Computed values

Li$_{4}$Al$_{3}$ (Immm) | r2SCAN | formation enthalpy -0.1 eV atom⁻¹
Be$_{2}$HgZnS$_{4}$ (P3m1) | r2SCAN | formation enthalpy -0.8 eV atom⁻¹
LiRbS (P4$_{2}$/mmc) | PBEsol | formation enthalpy -0.8 eV atom⁻¹
YAlHfN2 (C2/m) | BEEF-vdW | formation enthalpy -1.2 eV atom⁻¹
LaLuAg$_{2}$O$_{2}$ (Imma) | optB88-vdW | formation enthalpy -2.2 eV atom⁻¹
Ag$_{2}$HgPbS$_{2}$Se$_{2}$ (Fmm2) | HSE06 (remark: doubtful: it includes the strain energy of another functional's geometry) | formation enthalpy -0.2 eV atom⁻¹
WPt$_{3}$In$_{2}$ (P4/mmm) | PET-OMat-S (machine-learned potential) | formation enthalpy -0.3 eV atom⁻¹
La$_{2}$GeMoO$_{8}$ (I$\bar{4}$) | vdW-DF-cx | formation enthalpy -2.8 eV atom⁻¹
Ca$_{4}$PTe$_{2}$Cl (I4/mmm) | PET-OMAD-S (machine-learned potential) | formation enthalpy -1.6 eV atom⁻¹
YAgO$_{2}$ (C2/m) | SCAN+rVV10 | formation enthalpy -2.6 eV atom⁻¹
InGa$_{3}$As$_{2}$SbP (Pm) | PBEsol | formation enthalpy -0.2 eV atom⁻¹
PbFCl-type LaSeF | r2SCAN | formation enthalpy -3.4 eV atom⁻¹
Zr$_{2}$Pd$_{4}$HgAu (Cmmm) | PET-OMAD-S (machine-learned potential) | formation enthalpy -0.7 eV atom⁻¹
ZrPt2Zn (P4/mmm) | BEEF-vdW | formation enthalpy -0.7 eV atom⁻¹
WIr$_{2}$Ni (I4/mmm) | HSE06 | formation enthalpy -0.2 eV atom⁻¹
Rb$_{2}$CaBr$_{2}$I$_{2}$ (I4/mmm) | HSE06 | formation enthalpy -2.0 eV atom⁻¹